First-principles data

N dangling bond (backed by three Si) near the interface of Si3N4 on Si(111), 5.2 Å into the amorphous Si3N4 from interface 1, total charge 0, reaction: N• + H2 → N-H + H by r2SCAN (remark: one path at one site in one model; not checked against measurements) → energy of the transition state relative to the neutral passivated site alone and a free H atom 0.21 eV, energy of the final state relative to the neutral passivated site alone and a free H atom 0.03 eV